Formula & Symmetry & Case & Method & Remark & Effective mass of electrons [mₑ] \\
\hline
Al₂LuO₆Y & P4/mmm & P = 8 GPa & GGA-PBEsol & - & 0.43 \\
LaScIn2O6 & R32 & - & GGA-PBEsol & - & 0.51 \\
InP3O9 & Cc & -0.8% biaxial strain in the (001) plane & PBE+D3(BJ) & - & 0.64 \\
Co3InO6 & R3 & - & LDA & doubtful & 4.60 \\
ScNbO$_{4}$ & Cmmm & -1.2% isotropic strain within the (010) plane & GGA-PBEsol & - & 0.82 \\
rock-salt NaBr & - & - & GLLB-SC & - & 0.37 \\
ordered AlAs$_{0.75}$Sb$_{0.25}$ & Cm & - & GGA-PBEsol & doubtful & 0.32 \\
HfZrO4 & Pc & -2% biaxial strain in the (100) plane & GGA-PBEsol & - & 1.74 \\